Computed values

stannite Cu2GeS4Zn (I-42m), Cu-site Ca (Ca_Cu), 1 in 10 | r2SCAN | lattice constant a 5.320 Å | lattice constant c 10.85 Å | mean distance from the doped site to its 4 nearest neighbours 2.641 Å | change in volume per atom 3.705 %